First-principles data

LiSrBr<sub>3</sub> in P6<sub>3</sub>/mmc was studied in r2SCAN meta-GGA, where its static k value equals 7.

Within r2SCAN meta-GGA, CsBi<sub>2</sub>F<sub>7</sub> in Cmm2 is found to have a calculated density of 5.91 g cm⁻³, an energy relative to competing phases of 17 meV atom⁻¹ and an E<sub>coh</sub> per atom of 3.84 eV/atom.

CuMg<sub>2</sub>SbS<sub>4</sub> in R3m was studied in a learned potential, harmonic, on a structure that the potential relaxed and DFT didn't, where its MLIP-predicted lowest ω<sub>opt</sub>(Γ) (< 0 if imaginary) equals 44 cm⁻¹, its ML-potential frequency of the top Gamma-point phonon excluding the LO shift equals 361 cm⁻¹, its lowest phonon frequency at cell-doubling wavevectors from a machine-learning potential (negative if imaginary) equals 22 cm⁻¹, its most negative phonon frequency (MLIP, 0 if no imaginary modes) equals 0 cm⁻¹, its phonon ω<sub>max</sub> (MLIP) equals 368 cm⁻¹ and its average vibrational frequency calculated with a machine-learned force field equals 188 cm⁻¹.

Within r2SCAN meta-GGA, MgBeS<sub>2</sub> in I-42d is found to have a static k value of 7.